Computed values

Ge:Sb (Fd-3m, [Sb] = 3.4×10²⁰ cm⁻³, 0.781% of Ge sites), periodic array of neutral dopants, at the undoped r2SCAN lattice, no spin-orbit coupling, conduction band edge taken at L | HSE06 on r2SCAN geometries (remark: not checked against measurements) | rms electron–impurity matrix element times supercell volume at momentum transfer 0.96 Å⁻¹, 0.02 eV from the band edge: 2 eV Å³
N-doped 3C-SiC (F-43m) with 3.12% of the Si sites substituted (1.5×10²¹ cm⁻³), periodic array of neutral dopants, at the undoped r2SCAN lattice, site symmetry 3m, no spin-orbit coupling | HSE06 on r2SCAN geometries (remark: not checked against measurements) | rms electron–impurity matrix element times supercell volume at momentum transfer 1.44 Å⁻¹, 0.00 eV from the band edge: 23 eV Å³